Computed values

Crystal; Space group; Functional; Hole eff. mass (directional harmonic avg.) [m0]
K2PbS3SeTh; Pm; HLE17; 0.947